{"compound": "InGaO3", "space_group": "R-3c", "method": "DFT-PBE", "lowest ω_opt(Γ) (< 0 if imaginary) [cm^-1]": -161.6}
{"compound": "K2Te (potassium telluride)", "space_group": "Fm-3m, no. 225", "method": "r2SCAN+rVV10", "theoretical energy band gap [eV]": 2.53}
{"compound": "MnS2 (manganese disulfide)", "space_group": "Pa-3, no. 205", "method": "DFT-PBEsol", "average DOS within approximately ±0.4 eV of the Fermi level [states/eV per atom]": 0.636, "degree of spin polarisation around EF [%]": -94.63, "maximum spin magnetic moment on a single atom [μB]": 1.097, "expt.": "MnS2 (pyrite, Pa-3): ordered moment = 5 μB (for Mn)"}
{"compound": "NiCu", "space_group": "P-6m2, no. 187", "method": "LAK", "theoretical energy band gap [eV]": 0.00}